Simulation summary

CrTaC2 (P4/mmm) by PBE => formation energy per atom -0.2 eV per atom
ordered Sc0.8In0.2N (Immm), +1.5% biaxial strain in the (100) plane, other dimensions held by PBEsol => average nearest-neighbor distance 2.242 Å, shortest N–neighbor distance in the first coordination shell 2.214 Å, longest N bond length in the first coordination shell 2.339 Å
CrFeCuGa (P4mm), at 12 GPa by PBE => length of lattice vector a 2.860 Å, c 5.884 Å, density 8.321 g/cc, average nearest-neighbor distance 2.465 Å, shortest Ga–neighbor distance in the first coordination shell 2.450 Å, longest Ga bond length in the first coordination shell 2.860 Å
Cr4AlSnC2 (P-6m2) by revTPSS => magnetic moment per atom 0.1 Bohr magnetons per atom